## gas-phase dissociative electron attachment e⁻ + SiH3(NEtMe) → SiH3⁻ + NEtMe
PBE0-D3(BJ)//ωB97X-D3(BJ) results
remark: not checked against measurements
minimum energy thermochemically required for the reaction at 0 K: 2.25 eV

## gas-phase dissociative ionization e⁻ + GaCl2(SMe) → GaCl2⁺ + SMe + 2 e⁻
r2SCAN-D4//ωB97X-D3(BJ) results
remark: not checked against measurements
minimum energy thermochemically required for the reaction at 0 K: 11.43 eV

## the gas-phase ion-pair formation e⁻ + SnMeI → SnMe⁺ + I⁻ + e⁻
r2SCAN-D4//ωB97X-D3(BJ) results
remark: not checked against measurements
minimum energy thermochemically required for the reaction at 0 K: 6.71 eV

## gas-phase DI channel e⁻ + IrO2(OH)2 → 2e⁻ + IrO(OH)2⁺ + O
r2SCAN-D4//ωB97X-D3(BJ) results
remark: not checked against measurements
minimum energy thermochemically required for the reaction at 0 K: 12.83 eV